a single adatom of Cu on Ru(0001) with one quarter of its top-layer sites taken by Pd was studied in transition-state theory on PBEsol with r2SCAN+rVV10's prefactor (remark: not checked against measurements; the added element's arrangement is assumed), where its surface-diffusion hop rate per path, lowest-barrier direction, 25 °C equals 7.3e+06 s⁻¹, its surface-diffusion hop rate per path, lowest-barrier direction, 100 °C equals 9.1e+07 s⁻¹, its surface-diffusion hop rate per path, lowest-barrier direction, 250 °C equals 1.6e+09 s⁻¹ and its surface-diffusion hop rate per path, lowest-barrier direction, 400 °C equals 7.9e+09 s⁻¹.
Within transition-state theory on r2SCAN+rVV10, a single Co adatom on Cu(111) with Si in a quarter of its top layer (remark: not checked against measurements; the added element's arrangement is assumed) is found to have a surface-diffusion hop rate per path, lowest-barrier direction, 25 °C of 3.8e+07 s⁻¹, a surface-diffusion hop rate per path, lowest-barrier direction, 100 °C of 3.6e+08 s⁻¹, a surface-diffusion hop rate per path, lowest-barrier direction, 250 °C of 4.8e+09 s⁻¹ and a surface-diffusion hop rate per path, lowest-barrier direction, 400 °C of 2e+10 s⁻¹.
a single Cu adatom on one layer of pseudomorphic Cu on Co(0001) was studied in transition-state theory on RPBE (remark: not checked against measurements; the added element's arrangement is assumed; only a scale, as the barrier is under 3 kT), where its surface-diffusion hop rate per path, lowest-barrier direction, 25 °C equals 3.3e+11 s⁻¹, its surface-diffusion hop rate per path, lowest-barrier direction, 100 °C equals 4.6e+11 s⁻¹, its surface-diffusion hop rate per path, lowest-barrier direction, 250 °C equals 6.8e+11 s⁻¹ and its surface-diffusion hop rate per path, lowest-barrier direction, 400 °C equals 8.3e+11 s⁻¹.
a single Cu adatom on Ta(110) with Zr in a quarter of its top layer was studied in transition-state theory on PBEsol with r2SCAN+rVV10's prefactor (remark: not checked against measurements; the added element's arrangement is assumed), where its surface-diffusion hop rate per path, lowest-barrier direction, 25 °C equals 5.0 s⁻¹, its surface-diffusion hop rate per path, lowest-barrier direction, 100 °C equals 1100 s⁻¹, its surface-diffusion hop rate per path, lowest-barrier direction, 250 °C equals 530000 s⁻¹ and its surface-diffusion hop rate per path, lowest-barrier direction, 400 °C equals 1.6e+07 s⁻¹.